Computed values

Calculations on Sc₃BeBi (#221) with r2SCAN+rVV10 yield a net magnetic moment of 0.00 μB/atom.
Calculations on Cu₂MgTe₂ (#164) with r²SCAN yield a net magnetic moment of 0.00 μB/atom.
Calculations on RuAs (#62) with r²SCAN yield a net magnetic moment of 0.00 μB/atom.
With r2SCAN+rVV10, we obtain for Rh₇Si₆Te₈ (#14) a net magnetic moment of 0.00 μB/atom.
With r²SCAN, we obtain for NbPdSi (#62) a net magnetic moment of 0.00 μB/atom.
Calculations on NaInSnO₄ (#62) with r2SCAN+rVV10 yield a net magnetic moment of 0.00 μB/atom.
With r²SCAN, we obtain for TlYO₃ (#148) a net magnetic moment of 0.00 μB/atom.
With r2SCAN+U, we obtain for NaNi₃O₆ (#8) (remark: the magnetic order is undecided) a net magnetic moment of 0.10 μB/atom.
With r2SCAN+rVV10, we obtain for CsLaRh₄As₄ (#123) a net magnetic moment of 0.03 μB/atom.
Calculations on RbI3 (Pnma) with r2SCAN+rVV10 yield a net magnetic moment of 0.00 μB/atom.
With r²SCAN, we obtain for ThRhZn (#62) a net magnetic moment of 0.00 μB/atom.
With r2SCAN+rVV10, we obtain for Zn₃TeSe₂ (#156) a net magnetic moment of 0.00 μB/atom.